When InGaZnO4 (R3m) with [Nb_Ga] = 4.9×10²⁰ cm⁻³ (4% of all Ga sites) (crystal with Ga and Zn in separate layers, periodic array of neutral dopants, at the undoped r2SCAN lattice, site symmetry m, no spin-orbit coupling) is calculated with LAK on r2SCAN geometries (remark: the same calculation in HSE06 missed its lab check), the calculated change in the band gap on doping (between the host-like band edges) is 0.017 eV.
When a Cl atom (in Cl4W; bonded to W, and to Pt of the surface) of the adsorbed product of the step WCl5 → WCl4* + Cl* on bare Pt(111) surface (coverage 0.94 per nm²) is calculated with r2SCAN ΔSCF on r2SCAN+rVV10 geometries (remark: its lab check passed, but had no case like this; the program warned about the relaxation's electronic state; the product may have lower forms), the core-level Cl 2p3/2 binding energy (from the Fermi level, calibrated to one measured line) is 197.77 eV.